First-principles data

RPBE predicts that the La2AlGe2 (20-1) surface in C2/c (remark: on (20−1), next to Al, Ge and La) has an energy of N2's fragments side by side in RPBE of -1.22 eV. RPBE gives the cubic SrVO3 (100) surface in Pm-3m (remark: on the VO2 side of (100), nearest to O) an energy of N2's fragments side by side in RPBE of 5.34 eV. RPBE predicts that the (010) surface of YNiGa2 in Cmcm (remark: on (010), next to Ga, Ni and Y) has an energy of N2's fragments side by side in RPBE of 0.07 eV. RPBE gives the Co2MnGe (110) surface in Fm-3m (remark: on (110), next to Co, Ge and Mn) an energy of N2's fragments side by side in RPBE of -0.15 eV.